DFT-r2SCAN run on Ba2Pt6AlAs in R-3m finished: volume = 21.9 Å³ per atom